[LDA] ZnSnO2 in P21/m: hole effective mass (harmonic mean over directions) = 1.216 mₑ
[GLLB-SC] trirutile-type magnesium ditantalate, at 8 GPa: hole effective mass (harmonic mean over directions) = 2.150 mₑ
[PBE] ordered Ge0.25Si0.75O2 in R3m (remark: doubtful): hole effective mass (harmonic mean over directions) = 1.786 mₑ
[LAK] InAlO3 (indium aluminum oxide) in R3 (remark: doubtful): hole effective mass (harmonic mean over directions) = 2.720 mₑ
[PBE] In2GaAlS6 (indium gallium aluminum sulfide) in P-6m2, at 2 GPa: hole effective mass (harmonic mean over directions) = 0.837 mₑ
[PBE] TaNbO5 (tantalum niobium oxide) in Pmm2, -1% biaxial strain in the (001) plane: hole effective mass (harmonic mean over directions) = 2.008 mₑ, elastic strain energy = 3.109 meV per atom, average in-plane stress (tensile positive) = -3.629 GPa
[LDA] zirconium(IV) bromide in P2/c, +1.5% biaxial strain in the (001) plane (remark: doubtful): hole effective mass (harmonic mean over directions) = 0.844 mₑ
[WC] CdBe3SSe3 in R3m: hole effective mass (harmonic mean over directions) = 0.460 mₑ